First-principles data

CrC₃O₆ [P1̄, No. 2] | r2SCAN+U+rVV10 | density 2.95 g/cm³ | energy above competing phases 48 meV/atom | states at Fermi level 0.00 per eV per atom